crystal  space group  system  experiment  functional  result
HfTa4W2C7  R3m  (0001) biaxial strain, ε = -1.5%  -  DFT (r2SCAN)  unit cell dimension a 3.106 Å; lattice constant c 54.70 Å; mass per unit volume 14.76 g/cc; mean nearest-neighbour distance 2.205 Å; shortest center-to-vertex distance in the Hf coordination polyhedron 2.264 Å; maximum distance from Hf to its first-shell neighbors 2.264 Å
FeNi  R-3m  -  FeNi (tetrataenite, P4/mmm): density = 8.28 g/cm³  DFT (PBEsol)  unit cell dimension a 2.472 Å; lattice constant c 12.21 Å; mass per unit volume 8.832 g/cc; mean nearest-neighbour distance 2.472 Å; minimum Ni–neighbor distance d_min 2.472 Å
TiSSe  -  nanosheet  -  DFT (PBEsol)  unit cell dimension a 3.410 Å; mean nearest-neighbour distance 2.443 Å; height difference Δz between the highest and lowest atoms 2.976 Å
Cd2SeTe  R3m  +2% biaxial strain in the (0001) plane  -  DFT (PBE)  unit cell dimension a 4.623 Å; lattice constant c 21.86 Å; mass per unit volume 5.310 g/cc; mean nearest-neighbour distance 2.747 Å; shortest center-to-vertex distance in the Cd coordination polyhedron 2.684 Å; maximum distance from Cd to its first-shell neighbors 2.865 Å